Calculations on dehydroxylated pyrophyllite (Al2Si4O11) in P-1 with r2SCAN+rVV10 yield a mean Bader charge (Al) of 2.59 e, a mean Bader charge (Si) of 3.35 e and a mean Bader charge (O) of -1.69 e. Calculations on Ti5In2Si2 in Cmce with r2SCAN yield a mean Bader charge (Ti) of 1.14 e, a mean Bader charge (In) of -1.05 e and a mean Bader charge (Si) of -1.80 e. With r2SCAN, we obtain for Ta4AuC2P in P-6m2 a mean Bader charge (Ta) of 1.66 e, a mean Bader charge (Au) of -1.18 e, a mean Bader charge (C) of -2.04 e and a mean Bader charge (P) of -1.37 e. With r2SCAN, we obtain for Ce2Ir7 in R-3m a mean Bader charge (Ce) of 1.63 e and a mean Bader charge (Ir) of -0.46 e. With r2SCAN, we obtain for Ta5Mn6Al in Immm a mean Bader charge (Ta) of 0.73 e, a mean Bader charge (Mn) of -0.81 e and a mean Bader charge (Al) of 1.18 e. Calculations on Y5Fe2S2 in Cmcm with r2SCAN yield a mean Bader charge (Y) of 1.32 e, a mean Bader charge (Fe) of -1.65 e and a mean Bader charge (S) of -1.66 e. Calculations on Ti3Ru5P4 in Pm with r2SCAN yield a mean Bader charge (Ti) of 1.49 e, a mean Bader charge (Ru) of -0.30 e and a mean Bader charge (P) of -0.73 e. With r2SCAN, we obtain for Y2MnIr2 in Immm a mean Bader charge (Y) of 1.68 e, a mean Bader charge (Mn) of 0.39 e and a mean Bader charge (Ir) of -1.87 e. Calculations on Rb2SrPuO4 in P2/m with r2SCAN+U yield a mean Bader charge (Rb) of 0.81 e, a mean Bader charge (Sr) of 1.56 e, a mean Bader charge (Pu) of 2.33 e and a mean Bader charge (O) of -1.38 e. Calculations on BaAg4Ga2 in Cmmm with r2SCAN yield a mean Bader charge (Ba) of 1.29 e, a mean Bader charge (Ag) of -0.27 e and a mean Bader charge (Ga) of -0.11 e. Calculations on wurtzite indium nitride with r2SCAN yield a mean Bader charge (In) of 1.55 e and a mean Bader charge (N) of -1.55 e. With r2SCAN, we obtain for Nb12AlSn3 in Pmmm a mean Bader charge (Nb) of 0.25 e, a mean Bader charge (Al) of -0.01 e and a mean Bader charge (Sn) of -1.01 e. With r2SCAN, we obtain for MgCu5 in Cmmm a mean Bader charge (Mg) of 1.58 e and a mean Bader charge (Cu) of -0.32 e. Calculations on WMnB in C2/m with r2SCAN yield a mean Bader charge (W) of 0.51 e, a mean Bader charge (Mn) of 0.33 e and a mean Bader charge (B) of -0.84 e. With r2SCAN, we obtain for Ir3Ga7 in Im-3m a mean Bader charge (Ir) of -1.32 e and a mean Bader charge (Ga) of 0.57 e. With r2SCAN+rVV10, we obtain for ordered Rb2Te0.8S0.2 in I4/m a mean Bader charge (Rb) of 0.76 e, a mean Bader charge (Te) of -1.51 e and a mean Bader charge (S) of -1.56 e.